compound; space group; case; functional; result; lab value
rhombohedral lanthanum aluminium oxide; -; biaxially strained by +1% in the (10-10) plane; CAM-B3LYP; calculated lowest direct bandgap 8.660 eV; unstrained LaAlO3 (perovskite, R-3c): band gap = 5.6 eV
tetragonal UPdBi2; P4/nmm, no. 129; -; PBEsol+SOC; magnetic moment 0.00 μB per atom; -